an O vacancy with added NH near the interface of amorphous HfO2 on amorphous SiO2, 5.5 Å into the amorphous SiO2 from interface 1; TASK (remark: one site in one model; shallow levels aren't counted); stable charge across the gap of amorphous HfO2 0.00 e